DFT results

* alpha-MnMoO4-type chromium(III) vanadate: r2SCAN+U G 63.2 GPa, Young's modulus E 168 GPa, Poisson's ratio 0.33, density ρ 3.93 g/cm³, inverse volume compressibility 161 GPa, universal anisotropy index A^U 0.58; vs measured: CrVO4 (CrVO4-type, Cmcm): bulk modulus 63 GPa
* orthorhombic YNiHf2N4 [Cmcm]: r2SCAN size of the spin moment per nickel atom with spin-orbit interaction included 0.67 μB
* tetragonal SrCdGeCl6 [P4_2nm]: r2SCAN+rVV10 mean Bader charge on strontium atoms 1.63 e, mean Bader charge on cadmium atoms 1.25 e, mean Bader charge on germanium atoms 1.22 e, mean Bader charge on chlorine atoms -0.68 e
* trigonal Pt2Au [P-3m1]: r2SCAN ε″ (interband, 3 eV) 10, ε″ (interband, 5 eV) 4.8
* Pd2PtGa2 [Cmc21]: r2SCAN N(EF) including spin-orbit coupling 0.31 per eV per atom
* triclinic distrontium diborate (Sr2B2O5) [P-1]: r2SCAN B 2p PDOS per atom integrated over occupied states 1.1, DOS-weighted average of E − E_VBM over occupied B 2p states -4.01 eV, O 2p PDOS per atom integrated over occupied states 5.1, DOS-weighted average of E − E_VBM over occupied O 2p states -2.28 eV
* hexagonal Zr6MoSb2 [P-62m]: r2SCAN 400–700 nm absorption cross section per volume of a sphere in water in the small-particle limit 14 μm²/μm³, 700–1350 nm absorption cross section per volume of a sphere in water in the small-particle limit 4.7 μm²/μm³
* hexagonal PrZnGa [P6_3/mmc]: r2SCAN Pr 5d PDOS per atom integrated over occupied states 2.3, occupied Pr 5d band centre relative to EF -1.92 eV, Zn 3d PDOS per atom integrated over occupied states 9.9, occupied Zn 3d band centre relative to EF -7.35 eV, Ga 4s PDOS per atom integrated over occupied states 1.3, occupied Ga 4s band centre relative to EF -6.27 eV
* ZrCo4Pd [F-43m]: r2SCAN 400–700 nm absorption cross section per volume of a sphere in water in the small-particle limit 13 μm²/μm³, 700–1350 nm absorption cross section per volume of a sphere in water in the small-particle limit 3.4 μm²/μm³
* orthorhombic Cr(SH)S [Pnma]: r2SCAN mean Cr Bader volume 9.9 Å^3, mean H Bader volume 4.5 Å^3, mean S Bader volume 23.1 Å^3
* orthorhombic SrAuGa2Al [Imm2]: r2SCAN 400–700 nm absorption cross section per volume of a sphere in water in the small-particle limit 15 μm²/μm³, 700–1350 nm absorption cross section per volume of a sphere in water in the small-particle limit 6.1 μm²/μm³
* orthorhombic CuMg14ZnO16 [Pmmm]: r2SCAN+U mean Bader charge on copper atoms 1.15 e, mean Bader charge on magnesium atoms 1.74 e, mean Bader charge on zinc atoms 1.30 e, mean Bader charge on oxygen atoms -1.68 e
* orthorhombic Sc6NiRu5 [Immm]: r2SCAN mean imaginary dielectric constant ε₂ due to interband transitions at wavelengths of 800 to 2500 nm 17
* trigonal YBiRuO6 [P-31c]: r2SCAN mean Ru spin magnetic moment including the spin polarization it induces 2.09 μB
* monoclinic C4H4ILiO5 [P2_1/c]: r2SCAN r²SCAN energy gap without spin-orbit interaction 2.74 eV
* monoclinic Ho2Te4O11 [C2/c]: r2SCAN first-neighbor distance r(Te–O) 1.84 Å, first-neighbor distance r(Ho–O) 2.24 Å